the copper iron aluminum oxide Cu2FeAlO4 (#166) was studied in r2SCAN+U, where its density equals 5.33 g/cc and its energy relative to competing phases equals 25 meV atom⁻¹.
Fe5B12N12S5 (#12) (double counting: fixed, bands: r2scan, kelvin: 600) was studied in r2SCAN+DMFT at 600 K with a fixed double counting, where its magnetic-ion contribution to the states at the poorer edge of the DMFT gap (0 if there is no gap or a wide band sets it) equals 0.00 %.
Within hybrid DFT (HSE06), the manganese titanium oxide Mn2TiO6 (#136) is found to have an E_f of -2.1 eV per atom.
LaHg2 intermetallic (#191) was studied in DFT (r2SCAN), where its density equals 11.27 g/cc and its D(EF) equals 0.69 per eV per atom.
Within r2SCAN+rVV10, NbVO4F2 (P21/c) is found to have a net magnetic moment μ of 0.0 μB/atom.
Within DFT (r2SCAN), Fe9Si (P4/mmm) is found to have a density of 7.59 g/cc, an energy relative to competing phases of 44 meV atom⁻¹, a cohesive energy Ec of 4.73 eV per atom and a D(EF) of 0.53 per eV per atom. As measured, Fe0.9Si0.1 (disordered bcc solid solution, Im-3m) has a density of 7.55 g/cm³ (298 K, approximate value).
Ni3RuSb3 (P21/c) was studied in r2SCAN+rVV10, where its mean atomic volume equals 16 Å³ per atom.
Within DFT (r2SCAN), Ca3YFe4Sn12 intermetallic (#223) is found to have an E_f of -0.2 eV per atom.
the platinum scandium oxide PtSc2O5 (#9) (NM calculation) was studied in DFT (r2SCAN), where its mean atomic volume equals 12 Å³ per atom.
Within DFT (PBEsol), the (100) surface of uranium osmium boride UOs3B (#221) is found to have a work function of 4.0 eV.
Within r2SCAN+U, FeLiP2O7 (#1) is found to have a shear modulus μ of 37 GPa and an E of 96 GPa.
Within r2SCAN+U, the scandium rhodium titanium oxide ScRhTiO6 (#149) is found to have an E_f of -2.4 eV per atom.